DFT results

Crystal; Case; Functional; Result
otherwise H-terminated Si(110); "reaction SiHCl(g) → SiHCl* (addition to dangling bonds; the Si atom bridges the two sites) at two bonded surface atoms (bare Ge and bare Ge), 1.25 nm² supercell"; r2SCAN+rVV10; "length of the new Si-Ge bond in the product (shorter of two) 2.35 Å; length of the new Si-Ge bond in the product (longer of two) 2.35 Å"
clean Ge(111)-2×2 with adatoms; "reaction SiH3CH3(g) → SiH2CH3* + H* (dissociative adsorption; SiH2CH3 goes to the Ge rest atom and H to the Ge adatom) at an adatom and the nearest rest atom (bare Ge and bare Ge), 1.66 nm² cell"; r2SCAN+rVV10; "length of the new Si-Ge bond in the product 2.39 Å; length of the new H-Ge bond in the product 1.55 Å"